DFT results

| formula | symmetry | case | functional | remark | result |
|---|---|---|---|---|---|
| SiCl2 adsorbed on fluorinated α-Al2O3(0001), with 15.3 bridging F per nm² | - | coverage 0.73 per nm², intact | r2SCAN+rVV10 | - | surface distortion energy 0.00 eV; adsorbate preparation energy 0.00 eV; interaction energy of the deformed adsorbate and surface -0.29 eV; nonlocal vdW term of the adsorption energy -0.21 eV; adsorption-induced change in zero-point energy 0.01 eV; harmonic wavenumber of the highest-frequency adsorbate mode 504 1/cm |
| surface-fluorinated rutile-type SnO₂(110) with initial F densities of 4.7 nm⁻² (terminal) and 4.7 nm⁻² (bridging), after HF adsorption to 6.2 nm⁻² | - | lateral cell area of 1.29 nm² | rev-vdW-DF2//r2SCAN+rVV10 | a rebuilt layer, which a real surface needn't reach; sensitive to the slab's thickness | shift of the vacuum level from the unmodified surface, relative to the potential deep in the slab -1.29 eV |
| w-AlN | - | substitutional H on the N site, charge state -1, 1 unpaired electron, off-center H, resembling a vacancy-interstitial pair | GGA-PBEsol | from a small supercell, whose images affect the defect strongly | hydrogen–aluminum separation for the 4th to 5th nearest Al atoms in the combined coordination environment of H and its original site 2.40 angstrom; H–Al bond-stretching force constant (4th to 5th closest Al atoms among the neighbours of H and of its original site) -1.0 eV/Å²; d(H–N) for the 3rd–4th closest N atoms among the neighbours of H and of its original site 2.46 angstrom; k_stretch(H–N) for the 3rd–4th closest N to H among those adjacent to it or to its initial site 2.3 eV/Å²; d(H–Al) for the 6th closest Al atom among the neighbours of H and of its initial site 3.19 angstrom; stretching constant k(H–Al) for the 6th nearest Al among atoms neighboring H or its starting site -0.1 eV/Å² |
| gas-phase dissociation ZnCl2(py) → ZnCl(py) + Cl | - | py: pyridine | B2GP-PLYP-D3(BJ)//ωB97X-D3(BJ) | not checked against measurements | bond cleavage energy at 0 K 4.71 eV |
| missing Ir atom in the fcc Ir(110) surface | - | ideal bulk-truncated surface | GGA-PBEsol | not checked against measurements | energy of formation, E_f, measured from the bulk 0.56 eV |
| fluorinated β-Ga2O3(010), with 11.6 F per nm² | - | reaction Ga* + 3 F* + Zn(C2H5)2(g) → Ga vacancy + GaF2(C2H5)(g) + ZnF(C2H5)(g) at a top Ga atom (originally bonded to 3 F and 2 O), 1.37 nm² cell | rev-vdW-DF2//r2SCAN+rVV10 | r2SCAN+rVV10 missed its lab check on which materials etch; the surface is metastable, as it has a lower form | energy change of the overall reaction per etched atom 3.21 eV |
| gaseous MoOClI | - | name: chloroiodooxomolybdenum | r2SCAN-D4//ωB97X-D3(BJ) | the singlet is spin-contaminated, so the true gap is probably about twice this | S–T gap E_singlet − E_triplet (without ZPVE) 0.18 eV |
| HfF₄(100) slab | - | reaction HfCl* + 3 F* → Hf vacancy + HfF3Cl(g) at a top Hf atom (originally bonded to 6 F), lateral cell area of 1.52 nm² | HSE06-D3(BJ)//r2SCAN+rVV10 | not checked against measurements | energy required for desorption of the etch product 3.20 eV |
| vacancy-compensated Sr-doped Pca2₁ ZrO₂, Sr on 9.38% of cation sites and vacancies on 4.69% of O sites | - | zero pressure, one Zr₂₉Sr₃O₆₁ SQS | r2SCAN+rVV10 | - | mean atomic charge of Sr from Bader analysis 1.60 e; mean atomic charge of Zr from Bader analysis 2.68 e; mean atomic charge of O from Bader analysis -1.35 e |
| HfSiO₄ | I4₁/amd, tetragonal | H interstitial defect, charge 0, spin 1/2, about C2 symmetry, nucleus: O with 1 Si at 1.63 Å and 2 Hf at 2.12 to 2.26 Å, 2.49 Å from the atom with the most spin, mean of 2 alike | HSE | this charge is never the stable one; the sign means little, as η is near 1 | quadrupolar coupling constant χ of oxygen-17 -2.91 MHz; EFG asymmetry parameter η 0.93 |
| slab model of the orthorhombic Pca21 ZrO₂ (001) surface (free-standing, 6 cation layers) | - | bulk polarization along c, both surfaces with 2 NH₃ adsorbed apiece per 27 Å² cell, surface polarity assigned as cleaved | PBEsol on r2SCAN+rVV10 geometries | not checked against measurements | ΔE_bulk of the parent phase relative to the m-phase (P21/c) 52.3 meV per cation |
| the gas-phase dissociation Ta(SH) → Ta + SH | - | - | PBE0-D3(BJ)//ωB97X-D3(BJ) | not checked against measurements; a ground state's spin is unsure; an atom's spin-orbit lowering may be too small | bond cleavage energy at 0 K 3.42 eV |
| vapor-phase conversion of RhCl(PF₃)₂ into RhH(OH)Cl(PF₃)₂ via H₂O oxidative addition | - | - | ωB97X-D3(BJ) | a species has a lower, rearranged form | net atomic charge of Rh in the product from Hirshfeld population analysis 0.27 e |
| an isolated pair of neutral Mg and Bi atoms | - | lowest electronic state found, spin-unrestricted | scalar-relativistic r2SCAN | - | ⟨S^2⟩ at 0.6 Å separation 0.76; ⟨S^2⟩ at 0.7 Å separation 0.76; ⟨S^2⟩ at 0.8 Å separation 0.76; ⟨S^2⟩ at 0.9 Å separation 0.76; ⟨S^2⟩ at 1 Å separation 0.76; ⟨S^2⟩ at 1.1 Å separation 0.76 |
| gaseous BiMe | - | name: methylbismuth | ωB97M-V//ωB97X-D3(BJ) | may be wrong, to judge by measurements | adiabatic ionization energy 7.40 eV |
| the gas-phase dissociative ionization e⁻ + InMe(OSiMe3) → InMe⁺ + OSiMe3 + 2 e⁻ | - | - | r2SCAN-D4//ωB97X-D3(BJ) | not checked against measurements | thermodynamic threshold energy at 0 K 9.97 eV |
| amorphous ternary oxide containing indium and gallium in a mole ratio of 1 to 1 | - | O atom (bonded to 3 In and 1 Ga; 3.03 Å from the defect) at interstitial H (charge -1; as H on metal; nearest metals In at 1.9 Å, In at 2.3 Å, In at 2.7 Å, In at 3.2 Å and Ga at 3.4 Å) | r²SCAN | such values missed their lab check; a learned potential made the glass; usually not the lowest form at this charge | ¹⁷O quadrupolar coupling constant C_Q 2.18 MHz; EFG asymmetry parameter η 0.32 |
| model 2 of the polar SiO₂/4H-SiC interfaces | - | Si atom (bonded to 4 C at 1.80 to 1.91 Å; 1.8 Å from the defect's centre; 1.4 Å into the 4H-SiC from the interface at the C face (000-1) of 4H-SiC) at a C dangling bond (backed by three Si) (charge -1; 0.8 Å into the 4H-SiC from the interface at the C face (000-1) of 4H-SiC) in a stack | HSE06 ΔSCF | atoms' shifts narrowly missed their lab check; one small model of the interface; the frozen core made Si's shifts 12% too large in test molecules | defect-induced shift in the Si 2p binding energy of the same atom -0.95 eV |
| unpassivated, adsorbate-free Ge(001) surface, 2×1 | - | reaction C2H2(g) → C2H2* (addition to dangling bonds; one C atom bonds to each site) at neighbouring atoms of two dimers in one row (bare Ge and bare Ge), 2.56 nm² slab cell | r2SCAN+rVV10 | this method missed its lab check on barriers | activation energy from the adsorbed state 0.79 eV; transition-state energy relative to the separated reactants 0.26 eV; backward reaction barrier 0.52 eV |
| Ge–Ge oxidation in GeF₃–GeH₃ (Ge cluster model) by HO₂⁻(aq) | - | 1 M etchant, +3 explicit H2O, multi-step oxidation | ωB97M-V/C-PCM//B3LYP-D4 | this method missed its lab check | Gibbs free energy of the fifth intermediate (adduct) relative to the separated reactants at 25 °C -9.8 kJ/mol; Gibbs energy of the sixth transition state relative to the separated reactants (Ge-O forms, Ge-Ge breaks and Ge-O breaks, 25 °C) -5.9 kJ/mol; Gibbs energy of the sixth intermediate relative to the separated reactants (with the bond broken and nothing in its place, 25 °C) -86.6 kJ/mol; ΔG(separated reactants → product complex) at 25 °C -453.5 kJ/mol |
| single gas-phase pair of neutral Zn and Sr atoms | - | state: lowest found, energy reference: free atoms | scalar-relativistic CCSD(T) | not checked against measurements | V(r = 0.4 Å) 3480.8 eV; V(r = 0.45 Å) 2485.9 eV; V(r = 0.5 Å) 1815.7 eV; V(r = 0.6 Å) 1035.3 eV; V(r = 0.7 Å) 569.1 eV; V(r = 0.8 Å) 327.9 eV |
| F⁻-mediated splitting of Si(OH)₃-N(CH₃)₂ (SiCN model cluster) at its Si–N bond under aqueous conditions | - | 3 additional explicit water molecules, 1 M etchant, associative mechanism | ωB97M-V/C-PCM//B3LYP-D4 | this method missed its lab check; the change with temperature is unreliable; ωB97M-V's Si-N barriers are far below those from measured etch rates | lg(k/s⁻¹) per bond from Eyring theory at 80 °C and c(etchant) = 1 mol/L 3.4 |
| a shorted capacitor of polar (Pca21) ZrO2 (001) between CoAl(110) electrodes | - | 8 cation planes thick, CsCl-type CoAl strained to fit the film, abrupt single-domain model, polarization counted from cubic fluorite | r2SCAN+rVV10 | the same calculation in HSE06 missed its lab check; the electrode is strained by up to 6.5%; sensitive to spin | EC − EF at the interface that the polarisation points away from 1.24 eV; n-type SBH (polarization into the interface) 2.02 eV; EF − EV at the interface that the polarisation points away from 3.18 eV; hole Schottky barrier height with polarization pointing toward the interface 2.40 eV |
| clean cobalt (0001) surface | - | reaction HfCp(OMe)3 → Hf(OMe)3* + C5H5* (HfCp(OMe)3 = (cyclopentadienyl)trimethoxohafnium), surface cell area 0.84 nm², p = 10 Pa | transition-state theory on optB88-vdW//r2SCAN+rVV10 | r2SCAN+rVV10 missed its lab check on sticking probabilities; crowded by its periodic images; the product can fall back, so it assumes a further step that takes 1 s; the saddle covers only part of the step; the saddle may be that of another motion; with estimated vibrations | log10(net TOF / s⁻¹) at 150 °C, without competing reactions 4.1; log10(net TOF / s⁻¹) at 250 °C, without competing reactions 4.1; log10(net TOF / s⁻¹) at 350 °C, without competing reactions 2.2; log10(net TOF / s⁻¹) at 450 °C, without competing reactions -0.5 |
| the reaction HCOOH* → COOH* + H* on Ru(0001) precovered with 9.8 CO per nm² | - | 1.02 nm² cell | harmonic transition-state theory on rev-vdW-DF2 | this method missed its lab check on clean surfaces' barriers; any barrier to entering the layer is left out | log₁₀ of the reaction probability per gas-surface collision at 300 °C, without blocking by the layer -3.0 |
| clean InP(001)-2×4 with mixed dimers | - | reaction Si2H6(g) → SiH3* + SiH3* (dissociative adsorption; SiH3 goes to the P atom and SiH3 to the In atom) at the two atoms of one dimer (bare In and bare P), 2.77 nm² cell | HSE06-D3(BJ)//r2SCAN+rVV10 | r2SCAN+rVV10 missed its lab check on barriers | activation energy from the adsorbed state 0.87 eV; transition-state energy relative to the separated reactants 0.41 eV; backward reaction barrier 0.61 eV; overall reaction barrier, maximum energy rise from any state to a subsequent state 0.87 eV |
| an O vacancy with added H near the interface of amorphous Al2O3 on amorphous InGaZnO4 | - | 1.2 Å into the amorphous Al2O3 from interface 1 | HSE | one site in one model; the passivant doesn't stay bonded at the defect | net spin magnetic moment in charge state +2 1 Bohr magnetons; length of the shortest bond formed by the H atom, with O, charge state +2 1.025 angstrom; partial charge of the hydrogen atom from intrinsic atomic orbitals, charge state +2 0.36 e; highest Hirshfeld atomic spin density, on Ga, q = +2 0.46 Bohr magnetons |
| 1T-SnS₂ monolayer, free-standing, with one top-side S point vacancy and one Ag atom | - | - | r2SCAN+rVV10 | this method missed its lab check | −ΔE_ads at the most stable site, relative to the free atom 2.30 eV; ΔETS for atom permeation, referenced to the gas-phase atom -0.95 eV; energy at the most stable site relative to bulk Ag 0.87 eV; saddle-point energy for Ag permeation through the sheet, relative to bulk Ag 2.21 eV; energy of the lowest-energy site referenced to the adatom on the pristine sheet -0.59 eV; transition-state energy of through-layer migration, adatom on the pristine layer as reference 0.75 eV |
| β-Si₃N₄ | - | complex of substitutional B on the Si site and substitutional C on the Si site, net charge +1, S = 1 spin state, roughly Cs-symmetric | r2SCAN on HSE06 geometries | such values missed their lab check; not corrected for spin contamination | spin-spin dipolar zero-field splitting parameter D 39460 MHz; magnitude of the transverse zero-field splitting from dipolar spin-spin coupling alone 298 MHz |
| the reaction Ta(Cp)* → Ta* + (Cp)* on N-terminated ε-TaN(10-11) | - | - | optB88-vdW//rev-vdW-DF2 | the same calculation in rev-vdW-DF2 missed its lab check; the saddle has no imaginary mode on a rigid slab | intrinsic activation energy of the surface step, from the adsorbed reactant 3.02 eV |
| aqueous cleavage of the Si-H bond of Si(OH)-H on an edge of a ten-atom cage cut from silicon and capped with H, as on a (100) face (a cluster model of silicon) by HF | - | 3 additional explicit water molecules, 1 M etchant, associative mechanism | ωB97M-V/SMD//B3LYP-D4 | this method missed its lab check | ΔEel(separated reactants → reactant complex) -38.0 kJ/mol; ΔEel(separated reactants → TS1, Si–F formation + 2 H transfers) -5.9 kJ/mol; electronic energy of the intermediate (IM, adduct) relative to the separated-reactant asymptote -10.7 kJ/mol; electronic energy at the second saddle point (breaking Si···H bond, transfer of H) with the separated reactants taken as zero 20.6 kJ/mol; Eel(product complex) − Eel(separated reactants) -107.7 kJ/mol |
| wurtzite GaN | P63mc | Sb on N's site, charge +2, spin 1, about C1 symmetry, nucleus: Ga with 3 N at 1.91 to 1.92 Å and 1 Sb at 2.44 Å, 2.44 Å from the atom with the most spin | HSE | the ground state is unsure; the isotropic part lacks core polarization | isotropic hf interaction constant a of ⁶⁹Ga -39.0 MHz; Ga-69 dipolar hyperfine constant A_dip (A∥ = A_iso + 2A_dip) 2.08 MHz |